r2SCAN+rVV10 run on KDy(C2O4)(SO4)·H2O in P21/c, #14 (remark: 4f levels left out) finished: pressure derivative of the band gap = 13.5 meV/GPa, calculated band gap volume deformation potential = -0.75 eV, calculated volume deformation potential of the minimum direct band gap = -0.75 eV, incompressibility K = 56.0 GPa
r²SCAN run on Sr6Sn2Ge in P-62m, #189 finished: real part of the dielectric constant at a wavelength of 633 nm = 3.0, ε_2 at 633 nm = 21
r²SCAN run on Cu7Au in Fm-3m, #225 finished: formation energy = 0.0 eV per atom
r²SCAN run on Ir3Zn2Ga in Cmmm, #65 finished: electronic density of states N(E_F) with SO coupling = 0.35 per eV per atom
r2SCAN+rVV10 run on Ba6TeS5 in C2/m, #12 finished: B_0 = 43 GPa
r²SCAN run on Sr2Ir5B4 in Fmmm, #69 finished: L* = 76, a* value = -2, color parameter b* = 5, CIELAB chroma C* = 5
r²SCAN run on In2SnSiP4 in Fmm2, #42 finished: electric field gradient V_zz at In = -5.77 ×10²¹ V/m², (V_xx − V_yy)/V_zz at the In site = 0.23, magnitude of e²qQ/h at the In site = 108 MHz, highest ν_NQR(In) = 17.9 MHz, electric field gradient V_zz at Sn = -5.94 ×10²¹ V/m², (V_xx − V_yy)/V_zz at the Sn site = 0.11
r²SCAN run on Hf6RuSb2 in P-62m, #189 finished: interband imaginary permittivity ε″ at 0.5 eV = 58, interband imaginary permittivity ε″ at 0.75 eV = 38, interband imaginary permittivity ε″ at 1 eV = 29, interband imaginary permittivity ε″ at 1.25 eV = 29, interband imaginary permittivity ε″ at 1.5 eV = 27, interband imaginary permittivity ε″ at 2 eV = 20
r2SCAN+rVV10 run on LiSnAsF6 in P3, #143 finished: formation energy = -2.5 eV per atom
r²SCAN run on Y5PtAg4 in P4/mmm, #123 finished: mean Bader basin volume V_Bader of Y = 16.6 Å3, mean Bader basin volume V_Bader of Pt = 30.2 Å3, mean Bader basin volume V_Bader of Ag = 29.9 Å3
r²SCAN run on TiVMn2 in Fm-3m, #225 finished: L* = 77, a* value = -1, color parameter b* = 3, CIELAB chroma C* = 3
HSE06 run on C20H22O4 in C2, #5 finished: calculated minimum direct band gap = 2.89 eV, calculated E_gap with SO coupling = 2.87 eV
r²SCAN run on Ca2CuGe in P21/m, #11 finished: Ca 3d projected DOS at the Fermi level (states/eV per Ca atom) = 0.36, Cu 3d projected DOS at the Fermi level (states/eV per Cu atom) = 0.072, Ge 4s projected DOS at the Fermi level (states/eV per Ge atom) = 0.025, Ge 4p projected DOS at the Fermi level (states/eV per Ge atom) = 0.58
r2SCAN+U run on Cu2FeScO4 in P-3m1 finished: formation energy = -2.0 eV per atom
r2SCAN+rVV10 run on RbGdS2 in R-3m, #166 finished: net magnetization = 0.0 Bohr magnetons per atom
r²SCAN run on Sc3Ru2Zn in P4/mmm, #123 finished: L* = 73, a* value = 0.00, color parameter b* = 2, CIELAB chroma C* = 2